Calculated properties

Rh₃V in P6₃/mmc was studied in HSE12, where its calculated band gap Eg equals 0.0 eV.

Within DD-r²SCANH, W3SeO12 in R-3 is found to have a calculated band gap Eg of 3.2 eV.

Within MS0, the (001) surface plane of RuSeTe in P2₁3 (12.3-Å-thick slab) is found to have a calculated band gap Eg of 0.9 eV.

A (10-10)-oriented film of VRbBr₃ (approx. thickness 13 Å, Cs instead of the outermost Rb) was studied in HSE06, where its calculated band gap Eg equals 3.1 eV.